First-principles data

SrCu2Sb2 (P4/nmm), (110) surface, 6.8 Å film
functional: WC
work function: 3.9 eV

GeBi2Te4 (R-3m)
functional: MACE-MPA-0 (machine-learned potential)
remark: doubtful: it includes the strain energy of another functional's geometry
formation energy: -0.2 eV/atom
observed: formation enthalpy -114 kJ/mol

ordered Ge0.75Si0.25O2 (P2/m, monoclinic)
functional: rigid-ion Morse (force field)
volume: 9 Å³/atom

Fe3Co (Pmma, orthorhombic)
functional: DFT (LDA)
density of states within about 0.2 eV of the Fermi level: 0.691 states/eV per atom
spin polarisation near the Fermi level: 5.57 %
largest spin moment on one atom: 2.648 μB

WSeTe (P-3m1, trigonal), atomically thin sheet, 2-layer
functional: PET-OMat-S+D3(BJ) (machine-learned potential)
cleavage energy: 0.5 J/m2

ordered Ga0.25Al0.75N (Pm, monoclinic)
functional: PBEsol+D3(BJ)
remark: doubtful: it includes the strain energy of another functional's geometry
formation energy: -1.3 eV/atom

Al3As2Sb (P3m1, trigonal), (11-20) face, 6.2 Å thin film
functional: DFT (r2SCAN)
mean distance to the nearest neighbour: 2.476 Å
distance between the film's outermost nuclei: 4.949 Å
shortest distance between two atoms: 2.418 Å

chalcopyrite magnesium germanium phosphide, (110) face, 6.1 Å thin film
functional: DFT (r2SCAN)
surface energy: 0.8 J/m2

φ-AgIn2 (I4/mcm, tetragonal), (101) face, 11.2 Å thin film
functional: DFT-PBE
remark: doubtful
density of states within about 0.2 eV of the Fermi level: 0.392 states/eV per atom

MgSnAs2 (R3m, rhombohedral), (11-20) face, 4.3 Å thin film
functional: DFT (r2SCAN)
electron affinity: 4.1 eV

ordered Sn0.2Ge0.1Si0.7 (Cm, monoclinic)
functional: PET-OMAD-S (machine-learned potential)
shear modulus (Hill average): 37.64 GPa
Young's modulus (Hill average): 96.09 GPa
Poisson's ratio (Hill average): 0.276
Vickers hardness (empirical estimate): 5.684 GPa

NbWTe4 (Cm), sheet, 1 layer
functional: DFT-PBE
work function: 4.8 eV

GdYN2 (P4/mmm, tetragonal)
functional: DFT-PBEsol
formation energy: -1.8 eV/atom

ZrTiO4 (I41/a), neutral H interstitial, 24-atom cell, from the pure elements
functional: DFT-PBEsol
formation energy: 1.6 eV

LiMgZnMn3O8 (R3m)
functional: DFT-PBEsol
remark: doubtful: the cell and its end members may not have kept one structure
energy of mixing from LiMg2Mn3O8 and LiZn2Mn3O8 in the R3m structure: -20.66 meV/atom

ordered Ge1.5Si1.5N4 (Pm, monoclinic), neutral Ge vacancy (V_Ge) (site 1 of 3), 28 atoms/cell
functional: DFT-PBEsol
largest spin moment on one atom: 0.647 μB

ordered In0.5Ga0.5Te, atomically thin sheet
functional: DFT-PBE
lattice constant a: 7.348 Å
height between the outermost atoms: 5.311 Å

BiSb3S2Te4 (Cm, monoclinic), Pb atom occupying a Sb lattice site (Pb_Sb) (site 3 of 3), on 1 of 9 sublattice sites
functional: vdW-DF-cx
remark: doubtful
net spin moment of the cell: 0.147 μB
largest spin moment on one atom: 0.014 μB

Cd4Mg3HgS4Se4 (P3m1, trigonal)
functional: PET-OMat-S (machine-learned potential)
shear modulus (Hill average): 16.15 GPa
Young's modulus (Hill average): 43.62 GPa
elastic constant C11: 71.30 GPa
elastic constant C12: 40.17 GPa
elastic constant C13: 34.18 GPa
elastic constant C33: 78.25 GPa

VCo4Ni3Si4 (Pm)
functional: PW91
density of states within about 0.4 eV of the Fermi level: 0.812 states/eV per atom

Hf2ZrCN2 (P-3m1, trigonal), (10-10) face, 5.6 Å thin film
functional: DFT-PBEsol
work function: 3.8 eV

LiCu2F5 (Cmcm, orthorhombic), (001) face, 9.7 Å thin film
functional: DFT (r2SCAN)
largest spin moment on one atom: 0.765 μB

GePtS2Se2, I atom occupying a Se lattice site (I_Se) in a sheet, on 1 of 12 sublattice sites
functional: DFT-PBE
remark: doubtful: it includes the strain energy of another functional's geometry
substitution energy: 0.6 eV

LiAgF4 (P21/c)
functional: DFT (r2SCAN)
formation energy: -1.9 eV/atom

2H-SiC (P63mc), neutral Si-on-C antisite, 36-atom cell, C-rich
functional: PBE+D3(BJ)
remark: doubtful: it includes the strain energy of another functional's geometry
formation energy: 4.5 eV

SnGeSe4 (P2/m), sheet, 1 layer
functional: PBE+D3(BJ)
mean distance to the nearest neighbour: 2.609 Å
height between the outermost atoms: 3.149 Å
lattice constant a: 3.708 Å
lattice constant b: 6.432 Å

CaAg (Cmcm, orthorhombic), (100) face, 8.2 Å thin film
functional: r2SCAN+rVV10
remark: doubtful: it includes the strain energy of another functional's geometry
surface energy: 0.8 J/m2

YScIn2N4 (Cm, monoclinic)
functional: PET-OMAD-S (machine-learned potential)
bulk modulus: 171 GPa

Ti2MoWGe4Si4 (C2, monoclinic)
functional: DFT-PBE
remark: doubtful: it includes the strain energy of another functional's geometry
formation energy: -0.3 eV/atom

B3AlP2As2 (Cm, monoclinic), (010) face, 3.4 Å thin film
functional: DFT (LDA)
electron affinity: 4.3 eV

chromium(III) oxychloride, neutral Cl vacancy (V_Cl) in a sheet, 24 atoms/cell
functional: vdW-DF-C09
remark: doubtful
ionization energy: 5.4 eV

In2GaPAs2 (Imm2, orthorhombic), (100) face, 8.4 Å thin film
functional: DFT-PBE
electron affinity: 4.0 eV